First-principles data

When BaSr2Sb2O8 in R-3m is calculated with HSE06 hybrid DFT, the calculated band gap is 4.5 eV.